{"formula": "cubic Pa6CBr15", "sg": "Im-3m, cubic", "xc": "r2SCAN+rVV10", "distance to the convex hull [meV per atom]": 83, "cohesive energy Ec [eV/atom]": 4.70, "calculated density [g/cm3]": 6.41}